B3LYP-D4/C-PCM gives TS2 of aqueous Si-N scission by NH$_{2}$O⁻ (silicon nitride modeled as the cluster Si(NHSiH$_{3}$)$_{2}$F-NHSiH$_{3}$) (3 further explicit waters, etchant at 1 mol/L, associative path; at this point: H transfer) a Si–N distance to the leaving group of 1.916 Å and an absolute value of the imaginary frequency of 884 cm⁻¹. B3LYP-D4/C-PCM gives the first transition state in the aqueous cleavage of the Si-N bond of Si(NH2)2F-N(SiH3)2 (a cluster model of silicon nitride) by acid hydrolysis with H3O⁺ (3 further explicit waters, etchant at 1 mol/L, associative path; at this point: Si-O forms) a Si–N distance to the leaving group of 1.695 Å, an absolute value of the imaginary frequency of 60 cm⁻¹, a Si···O distance for the bond being formed of 2.828 Å and an entering group–reaction centre–leaving group angle of 83 °. B3LYP-D4/C-PCM predicts that the fourth intermediate in the aqueous cleavage of the Si-N bond of SiH(NH2)2-NHSiH3 (a cluster model of hydrogen-rich nitride or polysilazane) by H3PO4 (3 further explicit waters, etchant at 1 mol/L, associative path; at this point: adduct) has a Si–N distance to the leaving group of 1.986 Å. B3LYP-D4/C-PCM gives TS2 for H$_{3}$PO$_{4}$-assisted Si–N hydrolysis of Si(NHSiH$_{3}$)$_{2}$(NH$_{2}$)-NH$_{2}$ (Si3N4 cluster model) in water (3 further explicit waters, etchant at 1 mol/L, associative path; at this point: 2 H transfers) a Si–N distance to the leaving group of 1.755 Å and an absolute value of the imaginary frequency of 615 cm⁻¹. B3LYP-D4/C-PCM gives the sixth transition state in the aqueous cleavage of the Si-N bond of Si(NH2)3-NHSiH3 (a cluster model of silicon nitride) by two HF (3 further explicit waters, etchant at 1 mol/L, its parts already together, associative path; at this point: Si-N breaks) a Si–N distance to the leaving group of 2.606 Å and an absolute value of the imaginary frequency of 74 cm⁻¹. B3LYP-D4/C-PCM gives the first transition state in the aqueous cleavage of the Si-N bond of Si(NHSiH3)3-NH2 (a cluster model of silicon nitride) by OH⁻ (3 further explicit waters, etchant at 1 mol/L, associative path; at this point: Si-O forms) a Si–N distance to the leaving group of 1.751 Å, an absolute value of the imaginary frequency of 123 cm⁻¹, a Si···O distance for the bond being formed of 2.569 Å and an entering group–reaction centre–leaving group angle of 79 °. ωB97X-D3(BJ) gives the reactant complex of the gas-phase reaction HN(CH3)2 + SiF(OSiH3)3 → HF + Si(OSiH3)3(N(CH3)2) (singlet; second reactant: a molecular model of a fluoride; surface modeled: silica) a silicon–nitrogen distance for the bond that the reaction forms of 2.07 Å and a MBO of the Si–N bond that forms in the reaction of 0.62. ωB97X-D3(BJ) gives the reactant complex of the gas-phase reaction Si(CH3)3(NHSi(CH3)3) + SiF(OH)(OSiH3)2 → Si(CH3)3(OSiF(OSiH3)2) + Si(CH3)3(NH2) (singlet; second reactant: a molecular model of a silanol beside a fluoride; surface modeled: silica) a distance between the Si and N atoms whose bond is broken in the reaction of 1.76 Å, a Si–N Mayer BO (bond cleaved in the reaction) of 0.97, a distance between the H and O atoms whose bond is broken in the reaction of 0.99 Å, a H–O Mayer BO (bond cleaved in the reaction) of 0.85, a silicon–oxygen distance for the bond that the reaction forms of 3.55 Å and a MBO of the Si–O bond that forms in the reaction of 0.03. B3LYP-D4/C-PCM predicts that the second intermediate in the aqueous cleavage of the Si-N bond of Si(OH)3-NHSiH3 (a cluster model of silicon nitride) by HO2⁻ (keeping its O-O bond) (3 further explicit waters, etchant at 1 mol/L, associative path; at this point: adduct) has a Si–N distance to the leaving group of 2.051 Å. ωB97X-D3(BJ) gives the product complex of the gas-phase reaction NH3 + Si(OH)3(Si(OH)3) → SiH(OH)3 + Si(OH)3(NH2) (singlet; second reactant: a molecular model of an oxygen vacancy, which is an Si-Si bond; surface modeled: silica) a silicon–nitrogen distance for the bond that the reaction forms of 1.72 Å and a MBO of the Si–N bond that forms in the reaction of 1.13. B3LYP-D4/C-PCM gives the fourth transition state in the aqueous cleavage of the Si-N bond of Si(NH2)2F-NHSiH3 (a cluster model of silicon nitride) by H3PO4 (2 further explicit waters, etchant at 1 mol/L, associative path; at this point: H transfer) a Si–N distance to the leaving group of 1.770 Å and an absolute value of the imaginary frequency of 774 cm⁻¹. B3LYP-D4/C-PCM gives the second intermediate in the aqueous cleavage of the Si-N bond of Si(OH)3-NH2 (a cluster model of silicon nitride) by acid hydrolysis with H3O⁺ (6 further explicit waters, etchant at 1 mol/L, associative path; at this point: adduct) a Si–N distance to the leaving group of 1.980 Å. B3LYP-D4/C-PCM gives the second transition state in the aqueous cleavage of the Si-N bond of Si(NH2)2F-NHSiH3 (a cluster model of silicon nitride) by water (helped by acetic acid) (3 further explicit waters, etchant at 1 mol/L, associative path; at this point: H transfer) a Si–N distance to the leaving group of 1.727 Å and an absolute value of the imaginary frequency of 691 cm⁻¹. B3LYP-D4/C-PCM gives the second intermediate in the aqueous cleavage of the Si-N bond of SiH2(NH2)-NHSiH3 (a cluster model of hydrogen-rich nitride or polysilazane) by water (3 further explicit waters, in pure water, associative path; at this point: adduct) a Si–N distance to the leaving group of 2.019 Å, an internuclear separation R(Si–O) of the new bond of 1.637 Å and an angle θ between the newly formed bond and the bond to the leaving group (LG) of 94 °. B3LYP-D4/C-PCM predicts that the fourth transition state in the aqueous cleavage of the Si-N bond of Si(OH)3-NHBH2 (a cluster model of SiBN) by HF with H3O⁺ (3 further explicit waters, etchant at 1 mol/L, its parts already together, associative path; at this point: Si-N breaks) has a Si–N distance to the leaving group of 2.316 Å and an absolute value of the imaginary frequency of 191 cm⁻¹. B3LYP-D4/C-PCM predicts that the first TS along the Si-N cleavage path for attack of HF on the silicon nitride model cluster Si(NH$_{2}$)$_{2}$F-NH$_{2}$ (solvent: water) (3 further explicit waters, etchant at 1 mol/L, associative path; at this point: Si-F forms) has a Si–N distance to the leaving group of 1.682 Å, an absolute value of the imaginary frequency of 106 cm⁻¹, a Si···F distance for the bond being formed of 2.765 Å and an entering group–reaction centre–leaving group angle of 77 °.